Crystal  Space group  System  Theory  Remark  Result
1T-PtSe2  P-3m1  Mg substituting for Pt, 16.7% Mg  r²SCAN+rVV10  -  density of electronic states g(E) within roughly 0.4 eV on either side of the Fermi level 0.299 states/eV per atom
U2RhC2  I4/mmm  B substituting for C, 1 in 10  DFT-LDA  doubtful  ΔE_sub 0.82 eV